DFT results

[DFT-HSE06] Rb2CuAuSe2 (P2/m): calculated smallest direct gap = 2.36 eV
[r2SCAN+U] FeTi2O6 (P4_2/mnm): calculated smallest direct gap = 0.71 eV
[DFT-HSE06] RbAu2IBr6 (P1): calculated smallest direct gap = 1.61 eV
[DFT-HSE06] ScAl2N3 (Cmc2_1): calculated smallest direct gap = 4.20 eV, mass per unit volume = 3.40 g/cc, E_hull (compound itself excluded from the hull) = 119 meV atom⁻¹
[DFT-HSE06] Rb6AlSb3 (P2_1/m): calculated smallest direct gap = 1.05 eV
[r2SCAN+rVV10] K2CoTe2 (Ibam): calculated smallest direct gap = 1.42 eV
[DFT-HSE06] K2MoCl4 (I4/mmm): calculated smallest direct gap = 3.36 eV
[DFT-HSE06] Y2Se2S (P2_1/m): calculated smallest direct gap = 2.15 eV, mass per unit volume = 4.36 g/cc, E_hull (compound itself excluded from the hull) = 55 meV atom⁻¹
[HSEsol] NaCuTe (Pnma): calculated smallest direct gap = 1.60 eV, mass per unit volume = 5.53 g/cc, E_hull (compound itself excluded from the hull) = 12 meV atom⁻¹
[r2SCAN+rVV10] vacancy-ordered double perovskite cesium hexaiodostannate: calculated smallest direct gap = 0.26 eV
[DFT-HSE06] hexagonal samaria (P-3m1) (remark: 4f levels left out): calculated smallest direct gap = 5.92 eV; vs experiment: Sm2O3 (cubic, Ia-3): band gap = 5.0 eV
[r2SCAN+rVV10] melanothallite (Cu2OCl2): calculated smallest direct gap = 1.13 eV
[DFT-HSE06] RbNaLu2O4 (R-3m): calculated smallest direct gap = 5.40 eV
[DFT-HSE06] half-Heusler LuPtSb: calculated smallest direct gap = 0.53 eV, bandgap calculated with spin–orbit coupling (SOC) = 0.32 eV
[DFT-HSE06] Cd2B2O5 (cadmium pyroborate) (Pc): calculated smallest direct gap = 4.10 eV
[DFT-HSE06] FrCsTe (P-62m): calculated smallest direct gap = 2.10 eV